As₀.₅₄Te₀.₄₆ glass by hybrid DFT (HSE06) (remark: a learned potential made the glass) -> calculated gap without tail states 1.34 eV
amorphous Mg69Si31 by DFT (r2SCAN) (remark: a learned potential made the glass) -> density ρ 2.060 g/cm^3, average number of nearest neighbors per atom 11.3, mean bond length 3.029 Å, formation energy per atom (E_form) 0.00491 eV per atom
Si₀.₁₈Se₀.₅₃₃S₀.₂₈₇ glass by r²SCAN+D3 (remark: a learned potential made the glass) -> formation energy per atom (ΔE_f) -0.233 eV per atom
Ge₀.₂Sb₀.₂₆Se₀.₀₅S₀.₄₉ glass by r²SCAN with HSE06's shift (remark: a learned potential made the glass) -> refractive index (1550 nm) 2.887
amorphous Al77B15Y8 oxide by r²SCAN+rVV10 (remark: a learned potential made the glass) -> density ρ 3.221 g/cm^3, elastic modulus 141 GPa, mean cationic coordination number ⟨CN⟩ 4.52, mean bond length 1.826 Å, formation energy per atom (E_form) -3.17 eV per atom
Ge₀.₉Ba₀.₁O₁.₉ glass by r²SCAN with HSE06's shift (remark: a learned potential made the glass) -> calculated optical gap E_opt from Tauc extrapolation 4.61 eV, refractive index (633 nm) 1.677
SiTaOxNy glass (Si:Ta = 81:19, O:N = 70:30) by DFT (r2SCAN) (remark: a learned potential made the glass) -> formation energy per atom (ΔE_f) -2.258 eV per atom
Ge₀.₀₇Sb₀.₃₅Se₀.₅₈ glass by r²SCAN with HSE06's shift (remark: a learned potential made the glass) -> refractive index (1550 nm) 3.244
amorphous As6Te50Se44 by r²SCAN with HSE06's shift (remark: a learned potential made the glass) -> refractive index (1550 nm) 4.146
Zn₀.₇₉In₀.₁₁W₀.₁O₁.₂₅₅ glass by r²SCAN+rVV10 (remark: a learned potential made the glass) -> density ρ 6.159 g/cm^3, elastic modulus 92.1 GPa, mean cationic coordination number ⟨CN⟩ 4.46, mean bond length 1.992 Å, formation energy per atom (E_form) -1.71 eV per atom
Ag₀.₀₅Sb₀.₃₉Se₀.₅₆ glass by r²SCAN with HSE06's shift (remark: a learned potential made the glass) -> refractive index (1550 nm) 3.360
Si₀.₆₈P₀.₁₉Zr₀.₁₃O₂.₀₉₅ glass by r²SCAN with HSE06's shift (remark: a learned potential made the glass) -> calculated optical gap E_opt from Tauc extrapolation 6.33 eV, refractive index (633 nm) 1.546